Computed values

1. HfFeIrAl (F-43m), 57Fe Mössbauer spectrum: r2SCAN meta-GGA δ(Fe) relative to α-Fe 0.34 mm/s, Fe Mössbauer ΔEQ 0.00 mm/s
2. C20H12FeN8Pd (P-1), 57Fe Mössbauer spectrum: r2SCAN+rVV10 δ(Fe) relative to α-Fe 0.24 mm/s, Fe Mössbauer ΔEQ -0.38 mm/s, EFG Vzz (Fe) -2.30 ×10²¹ V/m², (Vxx − Vyy)/Vzz at the Fe site 0.18
3. C25H30Cl2FeN6O8 (P1), 57Fe Mössbauer spectrum: r2SCAN+rVV10 δ(Fe) relative to α-Fe 0.27 mm/s, Fe Mössbauer ΔEQ 0.36 mm/s, EFG Vzz (Fe) 1.94 ×10²¹ V/m², (Vxx − Vyy)/Vzz at the Fe site 0.83
4. arsenopyrite-type FeAsTe, 57Fe Mössbauer spectrum: r2SCAN meta-GGA δ(Fe) relative to α-Fe 0.33 mm/s, Fe Mössbauer ΔEQ 0.68 mm/s, EFG Vzz (Fe) 3.72 ×10²¹ V/m², (Vxx − Vyy)/Vzz at the Fe site 0.76
5. C17H14FeO3 (P-1), 57Fe Mössbauer spectrum: r2SCAN+rVV10 δ(Fe) relative to α-Fe -0.19 mm/s, Fe Mössbauer ΔEQ -1.36 mm/s, EFG Vzz (Fe) -8.00 ×10²¹ V/m², (Vxx − Vyy)/Vzz at the Fe site 0.38
6. Cd2FePuO6 (R-3), 57Fe Mössbauer spectrum: r2SCAN meta-GGA δ(Fe) relative to α-Fe 0.44 mm/s, Fe Mössbauer ΔEQ 0.07 mm/s, EFG Vzz (Fe) 0.38 ×10²¹ V/m², (Vxx − Vyy)/Vzz at the Fe site 0.62, Fe spin moment within the atomic sphere 3.89 Bohr magnetons
7. FeCoIr2Be2Si2 (P-4m2), 57Fe Mössbauer spectrum: r2SCAN meta-GGA δ(Fe) relative to α-Fe 0.40 mm/s, Fe Mössbauer ΔEQ -0.01 mm/s, EFG Vzz (Fe) -0.074 ×10²¹ V/m², (Vxx − Vyy)/Vzz at the Fe site 0.00
8. CdCoFeF6 (P42nm), 57Fe Mössbauer spectrum: r2SCAN meta-GGA δ(Fe) relative to α-Fe 1.27 mm/s, Fe Mössbauer ΔEQ 2.98 mm/s, EFG Vzz (Fe) 17.7 ×10²¹ V/m², (Vxx − Vyy)/Vzz at the Fe site 0.27, Fe spin moment within the atomic sphere 3.44 Bohr magnetons